Compound & Space group & Functional & Energy of formation [eV/atom] & lab value \\
\hline
MgNiO2 & P4/mmm & DFT-r2SCAN & -2.09 & - \\
ZrNbO4F & P222_1 & r2SCANh & -3.37 & - \\
YCuIn & P-62m & DFT-r2SCAN & -0.50 & - \\
TaRh5Ga4 & R-3m & DFT-r2SCAN & -0.66 & - \\
KNiSbO4 & Cm & r2SCAN+U & -1.65 & - \\
Y2Cu3 & Cmcm & DFT-r2SCAN & -0.23 & - \\
SrLaAuSi3 & Fmmm & DFT-r2SCAN & -0.80 & - \\
Pu2Si3 & Cmcm & DFT-r2SCAN & -0.64 & - \\
Na2CdSnS4 & I-4 & HSE06+D3 & -0.92 & - \\
TiMnPt2 & P4/mmm & DFT-r2SCAN & -0.86 & - \\
PdTe & P4_2/m & r2SCAN+rVV10 & -0.30 & PdTe (P63/mmc): formation enthalpy -39 kJ/mol (298 K) \\
In4GeSb4 & I4/m & r2SCAN+rVV10 & 0.15 & - \\
AgAsO3 & R-3 & DFT-r2SCAN & -0.99 & - \\
Y3ZrN4 & C2/m & DFT-r2SCAN & -1.97 & - \\
AgPtPS2 & Cmc21 & r2SCAN+rVV10 & -0.44 & - \\
Pd5TlSi & P4/mmm & DFT-r2SCAN & -0.46 & - \\
AgIn2AsTe2 & I-4m2 & r2SCAN+rVV10 & -0.33 & - \\
ordered Sr0.875Ca0.125SnF6 & Fm-3m & r2SCAN0 & -3.40 & - \\
PaCu2Ga2 & P4/nmm & r2SCAN-L & -0.29 & - \\
Gd3In5O12 & Ia-3d & BEEF-vdW & -2.23 & - \\
Suzuki phase Na6CdCl8 & - & r2SCAN+rVV10 & -2.01 & - \\
LuU2O2Se3 & I4/mmm & DFT-r2SCAN & -2.61 & - \\
NaFeAs2O7 & C2 & r2SCAN+U & -1.65 & - \\
Ba12Ga3O4 & Im-3 & r2SCAN+rVV10 & -1.34 & - \\
Ag3BiCl6 & R-3 & optB86b-vdW & -0.78 & - \\
Ba3Ho2O6 & I4/mmm & DFT-r2SCAN & -3.28 & - \\
TiRh18Zn10B8 & P4/mbm & DFT-r2SCAN & -0.49 & - \\
CaCu6O8 & Fm-3m & DFT-r2SCAN & -1.03 & - \\
Li2PdAl & F-43m & DFT-PBEsol & -0.51 & - \\
Rh2InGa & P4/mmm & DFT-PBEsol & -0.57 & - \\
PtSbI & Pmmn & r2SCAN+rVV10 & -0.37 & - \\
Y3Cu5 & Cmcm & DFT-r2SCAN & -0.24 & - \\